compound; symmetry; method; result
CoNiO₂; R3̄m; r2SCAN; "density 6.72 g/cm^3; cohesive energy (E_coh) 4.88 eV/atom"
C₃NBr; P2₁/m; HSE06; theoretical bandgap 4.66 eV
MnNiO₂; R3̄m; r²SCAN+U; enthalpy of formation -1.60 eV/atom
ordered K₂.₅Na₀.₅P; P6̄m2; r²SCAN+rVV10; volume 32.1 A^3/atom